The etch step (*Si)3Si• + SF6(g) → (*Si)3SiF + SF5(g) (the dangling bond taking F from SF6) on (111) surface of silicon with every outermost atom terminated by a single hydrogen atom (periodic slab with a lateral area of 1.15 nm²) was studied in HSE06-D3(BJ)//r²SCAN+rVV10 (remark: this method missed its lab check on barriers; semilocal DFT tends to lower or remove radicals' barriers), where its activation energy from the adsorbed state equals 0.52 eV, its energy of the transition state with respect to the infinitely separated reactants equals 0.33 eV, its activation energy of the reverse reaction starting from the adsorbed products equals 1.93 eV and its max(E<sub>later</sub> − E<sub>earlier</sub>) over all pairs of states on the reaction pathway, desorption included equals 0.52 eV.
The reaction (O)2Hf(NEtMe)2* + H2O → (O)2Hf(NEtMe)(OH)* + HNEtMe (co-reactant's ligand exchange; following O-H* + Hf(NEtMe)4 → O-Hf(NEtMe)3* + HNEtMe and then O-H* + O-Hf(NEtMe)3* → (O)2Hf(NEtMe)2* + HNEtMe; the grafted Hf is bonded to two O of the surface) on a-SiO<sub>2</sub> with 4.1 OH/nm² (1.45 nm² slab cell) was studied in RPBE//r²SCAN+rVV10 (remark: r2SCAN+rVV10 missed its lab check on barriers; one patch of a glass that a learned potential made; the reference surface relaxed to a lower form), where its activation energy from the adsorbed state equals 0.20 eV, its E<sub>TS</sub> − E(separated reactants) equals 0.01 eV, its reverse reaction barrier relative to the adsorbed product state equals 0.61 eV and its max(E<sub>j</sub> − E<sub>i</sub>) over all states i and later states j of the reaction path, including the desorbed state equals 0.20 eV.